First-principles data

Calculations on Cu(cyclo-CH2CH2CHCHCH2CHCHCH)* → Cu* + cyclo-CH2CH2CHCHCH2CHCHCH* on Cu(111) with harmonic transition-state theory on RPBE//rev-vdW-DF2 (remark: DFT didn't follow the whole path) yield a log10 of the forward rate constant in s⁻¹ at 200 °C of -2.5, a log10 of the forward rate constant in s⁻¹ at 300 °C of 0.0, a log10 of the forward rate constant in s⁻¹ at 400 °C of 1.8 and a log10 of the reverse rate constant in s⁻¹ at 300 °C, per site at unit coverages of 5.3.

With r2SCAN+rVV10//rev-vdW-DF2, we obtain for gaseous NbCl5 in the saturated vapor over solid Nb2Cl10 (molecular crystal, space group C2/m, 3 formula units per primitive cell) (remark: the same calculation in rev-vdW-DF2 missed its lab check on differences between like compounds; melting and decomposition are ignored) a y_i at T_sat(1 Torr) of 1.